DFT results

[r2SCAN-D4//ωB97X-D3(BJ)] gas-phase oxidative addition Ru(C2H5)Cp(CO) + SiH4 → RuH(C2H5)(SiH3)Cp(CO) (remark: the same calculation in ωB97M-V missed its lab check on transition metals' reaction enthalpies; the bond is only partly broken in the product): ΔH_rxn at 298 K = -97.3 kJ/mol
[PBE0-D3(BJ)//ωB97X-D3(BJ)] the gas-phase oxidative addition Ru(tmm)(CO)2 + SiH2Cl2 → Ru(SiH2Cl)(tmm)Cl(CO)2, tmm: trimethylenemethane (remark: the same calculation in ωB97M-V missed its lab check on transition metals' reaction enthalpies): ΔH_rxn at 298 K = -32.7 kJ/mol
[ωB97M(2)//PBE0-D3(BJ)] gas-phase reaction Ti(N(CH3)2)2Cl2 → Ti(N(CH3)2)Cl2 + N(CH3)2 (remark: not checked against measurements): enthalpy of reaction at 298 K = 323.9 kJ/mol
[PBE0-D3(BJ)] gas-phase reaction AsH2(OiPr) → AsH3 + Me2CO (remark: not checked against measurements): enthalpy of reaction at 298 K = 25.2 kJ/mol, reaction entropy change at 298 K, 1 bar = 160 J/(mol K)
[ωB97M-V//PBE0-D3(BJ)] gas-phase reaction Rh(allyl)(chd) + H2 → RhH(chd) + propene, chd: 1,3-cyclohexadiene (remark: not checked against measurements): enthalpy of reaction at 298 K = 109.8 kJ/mol, ΔrG (298 K, 1 bar) = 88 kJ/mol, ΔrG (500 K, 1 bar) = 72 kJ/mol, ΔrG (700 K, 1 bar) = 58 kJ/mol
[ωB97M-V//PBE0-D3(BJ)] gas-phase reaction Co(MeCp)2 + H2 → Co(MeCp)H + MeCpH (remark: not checked against measurements; unsure, as CCSD(T) disagrees; a ground state's spin is unsure): enthalpy of reaction at 298 K = 148.7 kJ/mol, ΔrG (298 K, 1 bar) = 122 kJ/mol, ΔrG (500 K, 1 bar) = 105 kJ/mol, ΔrG (700 K, 1 bar) = 88 kJ/mol
[ωB97M-V//ωB97X-D3(BJ)] vapor-phase ligand redistribution TaF5 + Al(N(CH3)2)3 → Ta(N(CH3)2)F4 + Al(N(CH3)2)2F (remark: not checked against measurements): ΔH_rxn at 298 K = -52.8 kJ/mol, reaction Gibbs energy ΔrG at 100 °C and 1 bar = -65.5 kJ/mol, reaction Gibbs energy ΔrG at 200 °C and 1 bar = -68.6 kJ/mol, reaction Gibbs energy ΔrG at 300 °C and 1 bar = -71.7 kJ/mol, reaction Gibbs energy ΔrG at 400 °C and 1 bar = -74.8 kJ/mol
[ωB97M(2)//PBE0-D3(BJ)] gas-phase reaction Te(OEt)2 → Te(OH)(OEt) + C2H4 (remark: not checked against measurements): enthalpy of reaction at 298 K = 66.2 kJ/mol
[CCSD(T)//PBE0-D3(BJ)] gas-phase reaction CH2C(NH2)NH2 → CH2C(NH)NH2 + H: enthalpy of reaction at 298 K = 358.7 kJ/mol
[ωB97M-V//PBE0-D3(BJ)] gas-phase reaction NiI2 + NH3 → NiI(NH2) + HI (remark: not checked against measurements): enthalpy of reaction at 298 K = 100.2 kJ/mol, ΔrG (298 K, 1 bar) = 95 kJ/mol, ΔrG (500 K, 1 bar) = 91 kJ/mol, ΔrG (700 K, 1 bar) = 86 kJ/mol
[PBE0-D3(BJ)] gas-phase reaction SiPh(OMe)3 + NH3 → SiPh(NH2)(OMe)2 + MeOH (remark: not checked against measurements): enthalpy of reaction at 298 K = 43.0 kJ/mol, reaction entropy change at 298 K, 1 bar = 28 J/(mol K)
[PBE0-D3(BJ)//ωB97X-D3(BJ)] gas-phase oxidative addition of SiH2Cl2 to Rh(acac) to give Rh(SiH2Cl)(acac)Cl, acac: acetylacetonate (remark: the same calculation in ωB97M-V missed its lab check on transition metals' reaction enthalpies; a ground state's spin is unsure): ΔH_rxn at 298 K = -156.2 kJ/mol
[CCSD(T)//PBE0-D3(BJ)] gas-phase reaction SiH3Cl + NH3 → SiH2Cl(NH2) + H2: enthalpy of reaction at 298 K = -54.4 kJ/mol
[PBE0-D3(BJ)] the gas-phase reaction Ge(hfac)2 + H2O → Ge(OH)(hfac) + Hhfac, hfac: hexafluoroacetylacetonato (remark: not checked against measurements): enthalpy of reaction at 298 K = 19.2 kJ/mol, reaction entropy change at 298 K, 1 bar = 47 J/(mol K)
[ωB97M-V//PBE0-D3(BJ)] gas-phase reaction CH3Br → CH3 + Br: enthalpy of reaction at 298 K = 285.3 kJ/mol
[CCSD(T)//PBE0-D3(BJ)] gas-phase reaction Zn(OEt)2 → Zn(OH)(OEt) + C2H4 (remark: not checked against measurements): enthalpy of reaction at 298 K = 47.7 kJ/mol
[rev-vdW-DF2//PBE0-D3(BJ)] gas-phase reaction RhO2 → Rh + O2 (remark: not checked against measurements; spin-orbit coupling is treated only roughly; a ground state's spin is unsure): enthalpy of reaction at 298 K = 426.2 kJ/mol
[PBE0-D3(BJ)//ωB97X-D3(BJ)] gas-phase ligand-exchange reaction SiCl(CH3)3 + BH3 → SiHCl(CH3)2 + BH2CH3 (remark: not checked against measurements): ΔH_rxn at 298 K = -6.3 kJ/mol
[ωB97M(2)//PBE0-D3(BJ)] gas-phase reaction SiCl3N(C(CH3)(NCH3))(CH3) → SiCl3NHCH3 + CH3NCCH2 (remark: not checked against measurements): enthalpy of reaction at 298 K = 158.6 kJ/mol
[PBE0-D3(BJ)//ωB97X-D3(BJ)] gas-phase reaction MoCl5 + SiF(OSiH3)3 → MoCl4F + SiCl(OSiH3)3, second reactant: a molecular model of a fluoride; surface modeled: silica (remark: not checked against measurements): ΔH_rxn at 298 K = 39.0 kJ/mol
[r2SCAN-D4//PBE0-D3(BJ)] gas-phase reaction IrHF4 → IrF3 + HF (remark: not checked against measurements; spin-orbit coupling is treated only roughly; a ground state's spin is unsure): enthalpy of reaction at 298 K = 79.8 kJ/mol
[PBE0-D3(BJ)] gas-phase reaction ZrEt(OMe)3 → ZrH(OMe)3 + C2H4 (remark: not checked against measurements): enthalpy of reaction at 298 K = 130.4 kJ/mol, reaction entropy change at 298 K, 1 bar = 140 J/(mol K)
[r2SCAN-D4//ωB97X-D3(BJ)] gas-phase abstraction Ru(cymene)(chd) + H → Ru(cyclo[C(CH(CH2)(CH3))CHCHC(CH3)CHCH])(chd) + H2, chd: 1,3-cyclohexadiene, cymene: p-cymene (remark: the same calculation in ωB97M-V missed its lab check on transition metals' reaction enthalpies): ΔH_rxn at 298 K = -26.9 kJ/mol
[ωB97M(2)//PBE0-D3(BJ)] gas-phase reaction CH3CH(CH3)NH2 → CH3CHNH2 + CH3: enthalpy of reaction at 298 K = 351.8 kJ/mol